| formula | symmetry | method | remark | formation enthalpy [eV per atom] |
|---|---|---|---|---|
| calcium bismuth sulfide CaBi₂S₄ | R3̄m | LDA+SOC | doubtful: it includes the strain energy of another functional's geometry | -0.91 |
| MgCd3S2Se2 | R3m | PET-MAD-S 1.6 (machine-learned potential) | - | -0.91 |
| K4SeTe | R-3m | RPA@r2SCAN | - | -1.25 |
| Cd3ZnSeTe3 | R3m | DFT (LDA) | - | -0.41 |